DFT results

Calculations on an O vacancy (charge +2; 1.2 Å into the amorphous Al2O3 from the interface; nearest its centre are Al at 2.2 Å, O at 2.2 Å and O at 2.6 Å) in a stack of amorphous Al2O3 on amorphous In3GaZn2O8 with PBEsol on HSE06 geometries (remark: atoms' shifts narrowly missed their lab check; one small model of the interface; includes a wider rearrangement of the stack) yield an initial-state Al 2p binding-energy shift caused by the defect (one atom 2.8 Å from the defect's centre) of 0.32 eV, an initial-state O 1s binding-energy shift caused by the defect (one atom 2.9 Å from the defect's centre) of 0.66 eV, an initial-state O 1s binding-energy shift caused by the defect (one atom 3.0 Å from the defect's centre, the lower in value of 2 sorts there) of -0.12 eV, an initial-state O 1s binding-energy shift caused by the defect (one atom 3.0 Å from the defect's centre, the higher in value of 2 sorts there) of 0.24 eV, an initial-state O 1s binding-energy shift caused by the defect (one atom 3.1 Å from the defect's centre) of 0.07 eV and an initial-state O 1s binding-energy shift caused by the defect (one atom 3.2 Å from the defect's centre) of 0.23 eV.